Calculated properties

Crystal  Space group  System  Method  Remark  Formation energy [eV]
Pd5Au2Ag  Pbam  neutral vacant Au site, 32-atom cell, chemical potentials of the pure elements  HSE06  doubtful: it includes the strain energy of another functional's geometry  1.68
Sr2Ca2Au  C2/m  neutral vacant Ca site (site 2 of 2), 30-atom cell, chemical potentials of the pure elements  r2SCAN+SOC  doubtful: it includes the strain energy of another functional's geometry  0.95